DFT results

* In2Hf4CN [P-3m1, no. 164]: GGA-PBEsol theoretical density 12.00 g/cm³, mean NN distance 2.444 angstrom, length of lattice vector a 3.261 angstrom, c-axis length 14.58 angstrom, average distance from the Hf site to its 3 nearest neighbors 2.237 angstrom
* aluminum diboride [P6/mmm, no. 191]: GGA-PBEsol theoretical density 3.177 g/cm³, mean NN distance 1.947 angstrom, length of lattice vector a 3.000 angstrom, c-axis length 3.258 angstrom, average distance from the Al site to its 12 nearest neighbors 2.378 angstrom [lab value: density = 3.19 g/cm³ (hexagonal, X-ray), a = 3.01, c = 3.25 Å (C32)]
* TaNbCo4 [P-6m2], spins alternating (11-20) planes: GGA-PBE theoretical density 11.16 g/cm³, mean NN distance 2.500 angstrom
* MgPbSSe [P6_3mc, no. 186]: rev-vdW-DF2 theoretical density 5.209 g/cm³, mean NN distance 2.608 angstrom, length of lattice vector a 4.052 angstrom, c-axis length 15.36 angstrom, average distance from the Mg site to its 4 nearest neighbors 2.513 angstrom
* K2CuCl4 [P4/mmm]: r²SCAN (remark: not the ground state) theoretical density 2.296 g/cm³, mean NN distance 2.549 angstrom, length of lattice vector a 7.111 angstrom, c-axis length 4.054 angstrom, average distance from the Cu site to its 4 nearest neighbors 2.273 angstrom
* alpha-germanium nitride: LDA theoretical density 5.317 g/cm³, mean NN distance 1.823 angstrom, length of lattice vector a 8.176 angstrom, c-axis length 5.911 angstrom, average distance from the Ge site to its 4 nearest neighbors 1.830 angstrom [lab value: density = 5.25 g/cm³ (α), a = 8.202, c = 5.941 Å (α)]
* ZnCoBa2S4 [P4/mmm, no. 123]: GGA-PBEsol theoretical density 4.165 g/cm³, mean NN distance 2.404 angstrom, length of lattice vector a 4.417 angstrom, c-axis length 10.77 angstrom, average distance from the Ba site to its 8 nearest neighbors 3.209 angstrom
* GaYN2 [P4/mmm, no. 123]: GGA-PBEsol theoretical density 6.236 g/cm³, mean NN distance 2.305 angstrom, length of lattice vector a 3.284 angstrom, c-axis length 4.609 angstrom, average distance from the Ga site to its 6 nearest neighbors 2.316 angstrom
* Ru3Ta [Pm-3m, no. 221]: GGA-PBE theoretical density 13.59 g/cm³, mean NN distance 2.756 angstrom, length of lattice vector a 3.897 angstrom, average distance from the Ru site to its 12 nearest neighbors 2.756 angstrom
* ordered In0.25Ga0.75As [R3m, no. 160]: GGA-PBE theoretical density 5.141 g/cm³, mean NN distance 2.506 angstrom, length of lattice vector a 4.143 angstrom, c-axis length 40.65 angstrom, average distance from the As site to its 4 nearest neighbors 2.540 angstrom
* WZrN2 [P-3m1, no. 164]: GGA-PBEsol theoretical density 11.59 g/cm³, mean NN distance 2.206 angstrom, length of lattice vector a 2.918 angstrom, c-axis length 5.886 angstrom, average distance from the W site to its 6 nearest neighbors 2.173 angstrom
* Pb3Ge5 [Pm, no. 6]: GGA-PBEsol theoretical density 7.020 g/cm³, mean NN distance 2.613 angstrom, length of lattice vector a 7.516 angstrom, lattice parameter b 4.334 angstrom, c-axis length 14.30 angstrom, β angle of the conventional unit cell 90.40 degrees